Calculated properties

- clean Ru(0001), reaction EtSH → C2H5S* + H* (EtSH = ethanethiol), slab cell with a surface area of 1.01 nm²: r2SCAN+rVV10 (remark: this method missed its lab check on barriers) Ea from the adsorbed state 0.18 eV, ΔETS (vs. separated reactants) -1.76 eV
- clean Si(001)-2×1, reaction H2O(g) → OH* + H* (dissociative adsorption) at the two atoms of one dimer (bare Si and bare Si), 2.36 nm² cell: rev-vdW-DF2//r2SCAN+rVV10 (remark: r2SCAN+rVV10 missed its lab check on barriers) activation barrier from the adsorbed state 0.35 eV, relative energy of the transition state (zero = separated reactants) -0.44 eV, reverse activation barrier Ea(rev) 1.97 eV
- clean Ir(111), reaction BuSH → C4H9S* + H* (by C-H scission; BuSH = butanethiol), slab cell with a surface area of 1.02 nm²: RPBE//r2SCAN+rVV10 (remark: r2SCAN+rVV10 missed its lab check on barriers) Ea from the adsorbed state 0.95 eV, ΔETS (vs. separated reactants) 0.62 eV
- clean m-HfO2(-111), etch step *Hf + *OH + HBr(g) → *Hf-Br + H2O(g) (HBr turning OH into H2O; once the site has reacted with 1 HBr), A = 1.31 nm² per surface cell: r2SCAN+rVV10 (remark: not checked against measurements) intrinsic activation energy (relative to the adsorbed reactant) 0.12 eV, apparent activation barrier relative to the separated reactants -0.39 eV, reverse barrier from the adsorbed products 0.53 eV
- hydroxylated (101) surface of α-cristobalite SiO2 with 4.9 single silanol groups nm⁻², etch step (*O)3Si(OH) + HF(g) → (*O)2SiF(OH) + *OH (HF breaking the Si-O back bond), A = 1.63 nm² per surface cell: RPBE//r2SCAN+rVV10 (remark: r2SCAN+rVV10 missed its lab check on barriers; a higher saddle may lie on the way) intrinsic activation energy (relative to the adsorbed reactant) 1.36 eV, apparent activation barrier relative to the separated reactants 0.96 eV, barrier height for the reverse reaction 0.26 eV
- clean TiN (100) facet, reaction toluidine → C7H8N* + H* (by C-H scission, with the H going to the surface's N; toluidine = p-toluidine), slab cell with a surface area of 1.16 nm²: r2SCAN+rVV10 (remark: this method missed its lab check on barriers) Ea from the adsorbed state 1.32 eV, ΔETS (vs. separated reactants) -0.20 eV
- β-Si3N4(0001) bearing 6.0 NH2 groups and 6.0 NH groups per nm², reaction N-H* + SiH3(NSi2H6) → N-SiH2(NSi2H6)* + H2 (first ligand exchange), lateral cell area of 1.50 nm²: HSE06-D3(BJ)//r2SCAN+rVV10 (remark: r2SCAN+rVV10 missed its lab check on barriers) activation barrier from the adsorbed state 1.12 eV, relative energy of the transition state (zero = separated reactants) 0.51 eV, reverse barrier from the adsorbed products 1.36 eV
- GaN(0001), with three Cl for every four top Ga atoms, etch step *GaCl + HCl(g) → *GaCl-Cl + H (on 1 N) (HCl splitting its H-Cl bond), at a site where one N atom starts bonded to Ga at 1.93, Ga at 1.94, Ga at 1.95, Ga at 1.98 Å, 1.05 nm² cell: r2SCAN+rVV10 (remark: not checked against measurements; a higher saddle may lie on the way; a lower path may exist; the polar slab has an unscreened field; the saddle covers only a later part of the step) intrinsic activation energy (relative to the adsorbed reactant) 2.03 eV, apparent activation barrier relative to the separated reactants 1.83 eV, max_(i<j) (Ej − Ei) along the reaction path 2.03 eV